DFT-HSE06 predicts that La5Ag [P4/mmm] (+3% biaxial strain in the (110) plane, other dimensions held) (remark: without LO-TO splitting) has a highest-frequency Γ mode without LO–TO splitting of 89 cm^-1.
SevenNet-0+D3(BJ) (machine-learned potential) predicts that BiTeF [P3m1] (remark: doubtful: it relaxed to a cell whose proportions differ from the given one's by over 8%; without LO-TO splitting) has a highest-frequency Γ mode without LO–TO splitting of 171 cm^-1.
SevenNet-0 (machine-learned potential) predicts that ZnAlBSe4 [I-4, no. 82] (remark: without LO-TO splitting) has a highest-frequency Γ mode without LO–TO splitting of 543 cm^-1.
DFT-PBEsol predicts that PtNi3O6 [R3] (+3% biaxial strain in the (0001) plane) (remark: without LO-TO splitting) has a highest-frequency Γ mode without LO–TO splitting of 580 cm^-1.
DFT-PBEsol gives C3Si7 [Imm2, no. 44] (remark: without LO-TO splitting) a highest-frequency Γ mode without LO–TO splitting of 824 cm^-1.
DFT-r2SCAN gives SnSi3 [P3m1] (on the lattice of GeSi3) (remark: without LO-TO splitting) a highest-frequency Γ mode without LO–TO splitting of 551 cm^-1.
DFT-r2SCAN gives Cd2MgHg2ZnS6 [Cm, no. 8] (-3% biaxial strain in the (001) plane, other dimensions held) (remark: without LO-TO splitting) a highest-frequency Γ mode without LO–TO splitting of 393 cm^-1.
DFT-PBEsol gives In2AlGaS4 [I-42m, no. 121] (on the lattice of In2AlGaSe4) (remark: without LO-TO splitting) a highest-frequency Γ mode without LO–TO splitting of 444 cm^-1.